First-principles data

## MnCdSb2S2 (Pm)
DFT (PBEsol) results
remark: doubtful
E_f: -0.25 eV/atom